First-principles data

## theta-Al2O3 (C2/m), F on O's site, charge 0, spin 1/2, on the O site with 3 Al at a mean 1.79 Å, about Cs symmetry, nucleus: Al with 6 O at 1.84 to 2.01 Å, 3.23 Å from the atom with the most spin, mean of 2 alike
r2SCAN on HSE06 geometries results
remark: this charge is never the stable one; the sign means little, as η is near 1
²⁷Al nuclear quadrupole coupling constant (NQCC): 2.89 MHz

## wurtzite aluminium nitride (P63mc, hexagonal), nitrogen–aluminum divacancy, charge -1, spin 1/2, about Cs symmetry, nucleus: Al with 4 N at 1.85 to 1.91 Å, 3.03 Å from the atom with the most spin, mean of 2 alike
DD-PBE0 on HSE06 geometries results
²⁷Al nuclear quadrupole coupling constant (NQCC): -3.40 MHz
spin density integrated over the atom's Voronoi cell: 0.005 electrons

## monoclinic hafnium(IV) oxide, aluminum substituting for hafnium, charge 0, spin 1/2, about C1 symmetry, nucleus: Al with 6 O at 1.85 to 2.10 Å, part of the defect, 2.1 Å from the atom with the most spin
hybrid DFT (HSE06) results
remark: a lower, rearranged state exists
²⁷Al nuclear quadrupole coupling constant (NQCC): 6.30 MHz
EFG asymmetry parameter η: 0.54
spin density integrated over the atom's Voronoi cell: -0.007 electrons
l = 0 projected spin population in the atom's PAW sphere: -0.002 electrons
integrated p spin density inside the atomic PAW sphere: -0.003 electrons
integrated d spin density inside the atomic PAW sphere: -0.001 electrons

## beta-trisilicon tetranitride (P63/m, hexagonal), interstitial hydrogen atom next to aluminum substituting for silicon, charge -1, spin 1/2, about Cs symmetry, nucleus: Al with 4 N at 1.83 to 1.84 Å, part of the defect, 2.59 Å from the atom with the most spin
PBEsol on HSE06 geometries results
remark: this charge is never the stable one
²⁷Al nuclear quadrupole coupling constant (NQCC): 2.63 MHz
spin density integrated over the atom's Voronoi cell: 0.000 electrons

## wurtzite GaN (P63mc), Al on Ga's site next to a vacancy of Ga, charge 0, spin 3/2, about Cs symmetry, nucleus: Al with 4 N at 1.87 to 1.91 Å, part of the defect, 4.7 Å from the atom with the most spin
hybrid DFT (HSE06) results
²⁷Al nuclear quadrupole coupling constant (NQCC): 3.08 MHz
EFG asymmetry parameter η: 0.57
spin density integrated over the atom's Voronoi cell: -0.001 electrons
l = 0 projected spin population in the atom's PAW sphere: -0.002 electrons
integrated p spin density inside the atomic PAW sphere: -0.003 electrons
integrated d spin density inside the atomic PAW sphere: 0.003 electrons

## 4H-SiC (P63mc), Al on Si's site, 4H polytype, charge 0, spin 1/2, on the hexagonal site of Si, about C1 symmetry, nucleus: Al with 4 C at 1.97 to 2.01 Å, part of the defect, 2.01 Å from the atom with the most spin
r2SCAN on HSE06 geometries results
remark: the cell is far too small for this state; sensitive to the k-mesh
²⁷Al nuclear quadrupole coupling constant (NQCC): 3.19 MHz
spin density integrated over the atom's Voronoi cell: 0.011 electrons